Simulation summary

## orthorhombic DyAlB$_4$ (No. 55), (041) face
r2SCAN results
surface energy: 2.01 J/m²

## cubic Ba$_4$MgSb$_3$O$_{12}$ (No. 229), (211) face
r2SCAN results
surface energy: 0.71 J/m²

## (O2)NbF6 (Immm), (011) surface
r²SCAN+rVV10 results
remark: perhaps lowered by a distortion
surface energy: 0.17 J/m²

## tetragonal Mo$_2$TcSi (No. 131), (201) face
r2SCAN results
surface energy: 2.65 J/m²

## orthorhombic HfNb$_4$Mo (No. 51), (113) face
r2SCAN results
surface energy: 2.23 J/m²

## Ir8Pt8BeSi7 (F-43m), (310) surface
r2SCAN results
surface energy: 2.37 J/m²

## tetragonal CuTcO$_4$ (No. 82), (101) face
r²SCAN+U results
remark: may be polar
surface energy: 0.26 J/m²

## trigonal Na$_2$Ca$_2$N (No. 164), (0001) face
r²SCAN+rVV10 results
surface energy: 0.42 J/m²

## tetragonal Rb$_2$NaCaBiSe (No. 129), (001) face
r²SCAN+rVV10 results
surface energy: 0.23 J/m²

## monoclinic TlAgGeTe$_3$ (No. 9), (010) face
r2SCAN results
remark: perhaps lowered by a distortion
surface energy: 0.15 J/m²

## rhombohedral KNa$_{11}$Al$_4$F$_{24}$ (No. 146), (01-12) face
r2SCAN results
surface energy: 0.55 J/m²

## Nb13Ge3 (Fm-3), (100) surface
r2SCAN results
surface energy: 2.33 J/m²

## cubic Sr$_2$AgSb (No. 225), (110) face
r²SCAN+rVV10 results
surface energy: 0.68 J/m²

## Fe3Rh (I4/mmm), (101) surface
r2SCAN results
surface energy: 2.52 J/m²

## BeGeN2 (I-42d), (111) surface
r2SCAN results
remark: may be polar
surface energy: 2.88 J/m²

## Ca7Pd3O12 (C2), (10-1) surface
r2SCAN results
surface energy: 1.29 J/m²

## tetragonal Li$_2$CuSb (No. 129), (112) face
r2SCAN results
surface energy: 0.50 J/m²

## tetragonal ordered AlAs$_{0.5}$P$_{0.5}$ (No. 115), (112) face
r2SCAN results
surface energy: 0.94 J/m²

## orthorhombic Ta$_2$Nb$_4$PtAl (No. 47), (012) face
r2SCAN results
surface energy: 2.44 J/m²

## rhombohedral Ca$_2$Pd$_3$Zn (No. 166), (20-25) face
r2SCAN results
surface energy: 1.07 J/m²

## HgTl3 (Pm-3m), (100) surface
r2SCAN results
surface energy: 0.33 J/m²

## CdSb2 (Pna21), (110) surface
r²SCAN+rVV10 results
surface energy: 0.43 J/m²

## triclinic ordered K$_2$Te$_{1.5}$S$_{1.5}$ (No. 1), (010) face
r²SCAN+rVV10 results
remark: perhaps lowered by a distortion
surface energy: 0.43 J/m²

## monoclinic Na$_2$InAlSn$_4$ (No. 9), (11-3) face
r²SCAN+rVV10 results
remark: may be polar
surface energy: 0.67 J/m²

## cubic NiMn$_3$N$_4$ (No. 221), (100) face
r2SCAN results
surface energy: 0.98 J/m²

## triclinic PbBi$_6$O$_{12}$ (No. 2), (120) face
r2SCAN results
remark: perhaps lowered by a distortion
surface energy: 0.41 J/m²

## K3Zn7TlSn6Sb10 (R3c), (11-20) surface
r2SCAN results
surface energy: 0.37 J/m²

## monoclinic AgIn(SeO$_4$)$_2$ (No. 12), (11-2) face
r2SCAN results
surface energy: 0.49 J/m²

## Tl2ZnSiTe4 (I-42m), (110) surface
r²SCAN+rVV10 results
remark: may be polar
surface energy: 0.57 J/m²

## orthorhombic nitryl hexafluoroantimonate ((NO$_2$)SbF$_6$) (No. 65), (010) face
r²SCAN+rVV10 results
surface energy: 0.17 J/m²

## hexagonal stannous telluride (SnTe) (No. 186), (10-11) face
r²SCAN+rVV10 results
surface energy: 0.39 J/m²

## monoclinic Sr$_3$GeS$_2$ (No. 12), (201) face
r²SCAN+rVV10 results
remark: may be polar
surface energy: 0.79 J/m²